First-principles data

1. C-type yttrium oxide, F_O–Ge_Y, charge -1, spin 1/2, on the Y site with 6 O at a mean 2.28 Å, about C1 symmetry, nucleus: Ge with 2 O at 1.89 to 1.92 Å, part of the defect and with the most spin: DD-PBE0 on HSE06 geometries (remark: the isotropic part lacks core polarization) isotropic hyperfine coupling A_iso of the ⁷³Ge nucleus -57.5 MHz, uniaxial part (A∥ − A_iso)/2 of the Ge-73 hyperfine tensor -28.9 MHz
2. OH on S's site in free-standing monolayer SnS (puckered): r²SCAN+rVV10 + SOC (remark: one charge is never the lowest in HSE06 (negative U); such values missed their lab check) transition level ε(+/0) measured from the VBM 1.26 eV, transition level ε(+/0) measured down from the CBM 0.53 eV, charge-state transition energy E(+1/0) on the absolute vacuum scale -3.70 eV, transition level ε(0/-) measured from the VBM 1.12 eV, transition level ε(0/-) measured down from the CBM 0.67 eV, charge-state transition energy E(0/-1) on the absolute vacuum scale -3.84 eV
3. free-standing (101) slab of polar orthorhombic (Pca21) ZrO2 with 12 cation layers, [001] polar axis, 1×2 in-plane supercell, 1 extra O²⁻ on the positive surface and 1 missing from the negative surface per 74 Å²: LDA on r²SCAN+rVV10 geometries (remark: not checked against measurements; rough, as the bare film leaves this phase) energy change relative to the bare film per pair of surface charges added (negative = favorable) 1.224 eV
4. BAs in F-43m, in compression along [110], other stresses relaxed: r²SCAN volumetric strain (expansion positive) under 22% compressive strain -12.2 %
5. HfO2/SiO2/(110) Si heterostructure, O atom (bonded to 1 H at 0.97 Å and 2 Hf at 2.15 to 2.26 Å; bonded to the added H; 4.7 Å into the amorphous HfO2 from the SiO2/HfO2 interface nearest the channel's lower face) at interstitial H (charge +1; 5.2 Å into the amorphous HfO2 from the SiO2/HfO2 interface nearest the channel's lower face) in a stack: HSE06 (remark: one small model of the interface; includes a wider rearrangement of the stack) ground-state intrinsic atomic orbital charge q_IAO of O -0.81 e
6. N vacancy with added 2 H near the interface of pseudomorphic Al0.25Ga0.75N on GaN(0001), 1.0 Å into the Al0.25Ga0.75N from interface 1, the Ga face, (0001), of GaN against Al0.25Ga0.75N: HSE06 (remark: one site in one model) net spin polarization N↑ − N↓ in charge state +1 0.00 μ_B
7. anatase-phase TiO2 (space group I41/amd) with 3.12% of the Ti atoms replaced by Ce (9.1×10²⁰ cm⁻³), periodically repeated neutral dopants, lattice constants fixed at the undoped r2SCAN values, no SOC: r²SCAN (remark: not checked against measurements) ΔE on doping of the lowest split VBM level -0.190 eV, share of the valence-band-edge spectral weight in the lowest split level 7 %, ΔE on doping of the 2nd-lowest split VBM level 0.006 eV, spectral weight in the next-to-lowest level arising from valence band edge splitting 82 %
8. cubic boron nitride, C_B–V_B, charge -1, spin 1/2, about Cs symmetry, nucleus: N with 4 B at 1.56 to 1.59 Å, 2.44 Å from the atom with the most spin, mean of 2 alike: DD-PBE0 on HSE06 geometries isotropic part of the nitrogen-14 hyperfine tensor 7.94 MHz, nitrogen-14 anisotropic hyperfine parameter (A∥ − a)/2 2.56 MHz, ¹⁴N nuclear quadrupole coupling constant 0.15 MHz, spin-up minus spin-down electron count in the atom's Voronoi cell 0.040 electrons
9. Si(100)-(2×1)-H phase with all dimers doubly occupied as H–Si–Si–H, band of the C-C stretch of CH bonded to two C and Ru (mixed with the bend of CH bonded to two C and Ru; C-C stretch of CH2 bonded to two C; the highest in wavenumber of 3 such; one mode per cell) at the reacting site after the step Si-H* + Ru(EtCp)(dmpd) → Si-Ru(EtCp)* + Hdmpd (dmpd = 2,4-dimethylpentadienyl), cell area 1.2 nm²: r²SCAN+rVV10 (remark: the product may have lower forms) ν̃_harm 1496 1/cm, ν̃_harm with H replaced by ²H 1453 1/cm
10. superlattice of alternating (110) layers of perovskite SrTiO3 and SrSnO3, alternating slabs 1 and 1 cation planes thick, cell and ions relaxed without stress, sp. gr. P21, pseudocubic axes ordered a ≤ b: PBEsol on r²SCAN+rVV10 geometries (remark: this method missed its lab check) optical dielectric constant along the a axis 4.90, optical dielectric constant along the b axis 4.92, cc component of the high-frequency dielectric tensor ε∞ 4.80
11. baddeleyite-type hafnium oxide, Si_Hf–V_O, oxygen site having 3 hafnium neighbours, mean distance 2.08 Å, excess of spin-up over spin-down worth 1 μB at charge +1 and 0 μB at charge 0, charge +1 relaxed to a metastable form: DD-r²SCAN (remark: one charge is never the lowest (negative U); such values missed their lab check) classical (Franck-Condon) emission energy for radiative electron capture at charge +1 1.13 eV, vertical photoionization energy for electron emission from charge state 0 4.18 eV
12. gaseous Ru(Me-amd)2(SiH3)2(CO), Me-amd: N,N'-dimethylacetamidinate: ωB97X-D3(BJ) (remark: a species has a lower, rearranged form) molecular dipole moment 6.85 D
13. single germanium adatom supported on monolayer PtSe2 in the 1T phase: transition-state theory on r²SCAN+rVV10 (remark: this method missed its lab check on barriers; the program warned about an electronic state) single-path hopping rate in the most favorable direction at 25 °C 8.9 s⁻¹, single-path hopping rate in the most favorable direction at 100 °C 2100 s⁻¹, single-path hopping rate in the most favorable direction at 250 °C 1.1e+06 s⁻¹, single-path hopping rate in the most favorable direction at 400 °C 3.3e+07 s⁻¹
14. wurtzite beryllium oxide, Li_Be, net magnetization 1 μB (q = 0), 0 μB (q = -1): r²SCAN (remark: from an extrapolated curve; such barriers missed their lab check, and real ones can be far lower) classical hole trapping barrier from configuration-coordinate potential energy curves, defect charge -1 before capture 0.01 eV, Marcus-theory energy barrier to hole capture, initial charge -1 0.03 eV
15. reaction Ru(C6H6)(chd)* + O* → Ru(cyclo[CH2CHCHCHCHCH])(C6H6)* + OH* on Ru(10-15) precovered with 5.9 O per nm², 1.69 nm² cell, chd: 1,3-cyclohexadiene: r²SCAN+rVV10//rev-vdW-DF2 (remark: the same calculation in rev-vdW-DF2 missed its lab check on clean surfaces' barriers; the barrier may be far too high, as the path may not begin at the reactant's lowest pose; the layer rearranges into a higher form than its reference, and a lower one may exist; the search may have missed a lower arrangement of the layer; the clean surface's cell may differ in width; it binds differently on the clean surface) change in apparent activation energy relative to the clean surface, both measured from the gas phase 1.38 eV
16. hydroxylated α-Al2O3(0001) slab bearing 15.3 bridging OH per square nanometer of surface, band of the rock of CH3 bonded to Si (mixed with the antisymmetric Si-C stretch of CH3 bonded to Si; the 3rd highest in wavenumber of 3 such; one mode per cell) at the reacting site before the step O-SiMe3* + ZnEt2 → O-ZnEt* + SiMe3Et (earlier: SiMe3(NMe2) binds at O-H and loses NMe2 as HNMe2), cell area 1.4 nm²: rev-vdW-DF2 (remark: not checked against measurements) IR intensity per cell with the field normal to the surface 0.1 km/mol
17. Ge(110) surface with each topmost Ge atom bonded to one H atom, etch step (*Ge)(*GeH)GeCl2 + HCl(g) → (*Ge)GeCl3 + *GeH2 (HCl breaking the Ge-Ge chain bond; once the site has reacted with 1 HCl), 1.36 nm² surface cell: rev-vdW-DF2//r²SCAN+rVV10 (remark: r2SCAN+rVV10 missed its lab check on barriers; a higher saddle may lie on the way; other bonds change too; the saddle covers only a later part of the step; the saddle covers only part of the step) reverse activation energy 0.98 eV
18. interstitial C atom close to the interface between SiO2 and 4H-SiC(11-20), depth 0.7 Å in 4H-SiC (interface 2), coordination 1C+3Si for q = +2, 1C+3Si for q = -2: HSE06 (remark: one site in one model; the defect moves or rebonds away from this site) net spin polarization N↑ − N↓ in charge state -1 1 μ_B, nearest-neighbour distance of the C atom (C–C), q = -1 1.579 Å, IAO partial charge on C (charge state -1) -0.79 e, largest local magnetic moment by Hirshfeld analysis, on C, charge state -1 0.58 μ_B
19. bare hexagonal La2O3(0001), surface O atom (bonded to 3 La, and to C of the adsorbate; 0.4 Å above the adsorbate-free surface's top heavy atom) beside intact adsorbed acetylacetone (enol), coverage 0.83 per nm²: HSE06 ΔSCF on r²SCAN+rVV10 geometries (remark: its lab check passed, but had no case like this; at best metastable, as a reacted form is lower; a little less sure, as it converged slowly) EB(O 1s) (adsorbate-free surface E_vac = 0, calibrated to one experimental line) 535.21 eV
20. regular Si-Si bond with added O near the interface of Si4O5N2 on Si(001), z = 0.1 Å into amorphous Si4O5N2, with z = 0 at interface 2: HSE06 (remark: one site in one model; this method missed its lab check) 29Si isotropic hyperfine interaction at the main spin-bearing atom, charge state +1 -315.5 MHz
21. a-InGaO (In:Ga = 1:1), Ga atom (bonded to 4 O; 3.46 Å from the defect) at an O vacancy holding one H (charge -1; as H on metal; the missing O was bonded to 1 In and 2 Ga; nearest metals Ga at 1.7 Å, In at 2.0 Å, Ga at 3.0 Å, Ga at 3.5 Å and Ga at 3.5 Å): r²SCAN (remark: not checked against measurements; a learned potential made the glass; it may ionize in a larger cell; metals trap two of the electrons, and in HSE06 such forms are almost never as stable as charge +1; includes a lasting rearrangement of the glass; without the cell's charged background, about 0.2 eV higher per unit of positive charge; with the core hole its sign may differ) Ga 1s XPS binding energy shift (initial-state approximation) referenced to the mean of all Ga sites in the defect-free film 0.15 eV, initial-state gallium 1s core-electron binding energy minus that of the same atom without the defect 0.16 eV
22. Ti2AlN in P63/mmc, Pd_N: r²SCAN Bader charge on Pd -2.19 e, μ(Pd) 0 μ_B, V_rel 23.4 Å3, d_min(Pd-Ti) 2.23 Å, d_min(Pd-Al) 2.72 Å
23. gas-phase oxidative addition TaHCp2 + H2O → TaH2Cp2(OH): ωB97M-V//ωB97X-D3(BJ) Eckart tunneling coefficient of the highest-lying TS along the singlet reaction path at 100 °C 3, Eckart tunneling coefficient of the highest-lying TS along the singlet reaction path at 200 °C 2, Eckart tunneling coefficient of the highest-lying TS along the singlet reaction path at 300 °C 1.6, Eckart tunneling coefficient of the highest-lying TS along the singlet reaction path at 400 °C 1.4
24. HCHO* → HCO* + H* on Mo(110) precovered with 6.2 I/nm², surface cell area 1.12 nm²: rev-vdW-DF2 (remark: not checked against measurements) surface reaction energy ΔE, each adsorbate in its own cell -0.58 eV